Calculated properties

Mg3Cu8In (space group Cm), neutral magnesium vacancy (V_Mg) (next to 12 Cu, 1 In and 3 Mg), 36-atom host supercell; BEEF-vdW; density of states within about 0.4 eV of the Fermi energy: 0.372 states/eV per atom
hexagonal La2O3, neutral lithium interstitial (Li_i), 30-atom host supercell; r2SCAN+D3(BJ); total spin moment ms of the cell: 1 μB; largest on-site spin moment: 0.106 μB
Pb3TeO4I2 (space group C2), neutral oxygen vacancy (V_O), 30-atom supercell, elemental reference states; r²SCAN; ΔEf: 3.09 eV
NbVO4 (space group Pmc21); SevenNet-l3i5 (machine-learned potential) (remark: doubtful: the cell and its end members may not have kept one structure); excess enthalpy over a mechanical mixture of Pnma VO2 and Pnma NbO2: -157.6 meV per atom
CaBiTeSeBr (space group C2/m); r²SCAN; formation energy from the elements: -1.28 eV per atom
KO3I(010) surface (space group P2_1/m), 9.6 Å thick film; GGA-PBEsol; average nearest-neighbour interatomic distance: 1.988 angstrom; vertical distance between the film's topmost and bottommost nuclei: 8.563 angstrom; minimum interatomic distance: 1.795 angstrom
Ti3InN (space group C2/m); WC; density of states within about 0.2 eV of the Fermi energy: 0.678 states/eV per atom
BaAu2(110) surface (space group I4_1/amd), 7.8 Å thick film; HSE; electron work function: 2.67 eV
La9Ga4(101) surface (space group I4/m), 9.3 Å thick film; HSE12s; electron work function: 2.51 eV
Hf2TaAg (space group Ama2); r2SCAN+SOC; calculated E_gap: 0.00 eV
wolframite-type NiMoO4, oxygen-site nitrogen (N_O) (next to 1 Mo and 2 Ni), 1 in every 16 substituted; r2SCAN+rVV10 (remark: not the ground state); total spin moment ms of the cell: 7 μB; largest on-site spin moment: 1.602 μB
GaSF, gallium-site germanium (Ge_Ga) in a sheet, 1 in every 12 substituted; r2SCAN+D3(BJ)-ATM (remark: doubtful: it includes the strain energy of another functional's geometry); energy of substitution: 2.16 eV